First-principles data

According to PBE, Cr substituting for Fe in Fe2Ni (I4/mmm) (under -2% of biaxial strain in the (001) plane, 1 in 18) (remark: doubtful) has an energy of substitution of -0.02 eV. At the r2SCAN level, a Ga atom occupying a Si lattice site (Ga_Si) (site 4 of 4) in SnSi4Ge5 (Cm, #8) (site fraction 1/12) shows an energy of substitution of -0.03 eV. According to vdW-DF2, an Au atom occupying a Cu lattice site (Au_Cu) in CaCuP (calcium copper phosphide) (P6_3/mmc, #194) (site fraction 1/8) (remark: doubtful: it includes the strain energy of another functional's geometry) has an energy of substitution of 0.27 eV. According to PBEsol, an In atom occupying a Si lattice site (In_Si) (next to 6 Ni and 3 Pt) in NiPtSi (nickel platinum silicide) (P31m, #157) (site fraction 1/9) has an energy of substitution of 1.38 eV.